With r2SCAN+rVV10, we obtain for LiGeSbTe3 (P3m1) a shear modulus G of 22 GPa and a Young's modulus of 56 GPa.
With r2SCAN, we obtain for Cu7Ga (Fm-3m) a shear modulus G of 55 GPa and a Young's modulus of 147 GPa.
With r2SCAN, we obtain for clinosafflorite (CoAs2) a shear modulus G of 105 GPa and a Young's modulus of 252 GPa.
With r2SCAN, we obtain for FeNiPt2 (P4/mmm) a shear modulus G of 104 GPa and a Young's modulus of 272 GPa.
With r2SCAN, we obtain for Y3AlN2 (P63/mmc) a shear modulus G of 73.3 GPa and a Young's modulus of 180 GPa.
With PBEsol, we obtain for perovskite CaNbO3 a shear modulus G of 79 GPa and a Young's modulus of 207 GPa.
With r2SCAN, we obtain for K2LiMnH6 (Fm-3m) a shear modulus G of 21 GPa and a Young's modulus of 51 GPa.
Calculations on C18S2F10 (P-1) with r2SCAN+D4 yield a shear modulus G of 6 GPa and a Young's modulus of 15 GPa.
With r2SCAN+rVV10, we obtain for CaSn3Te4 (P4/mmm) a shear modulus G of 28 GPa and a Young's modulus of 69 GPa.
Calculations on CrB4 (Pnnm) with r2SCAN yield a shear modulus G of 280 GPa and a Young's modulus of 632 GPa.
Calculations on BaAgTeF (P4/nmm) with r2SCAN yield a shear modulus G of 18 GPa and a Young's modulus of 47 GPa.
Calculations on TiFePt2 (P4/mmm) with r2SCAN yield a shear modulus G of 114 GPa and a Young's modulus of 289 GPa.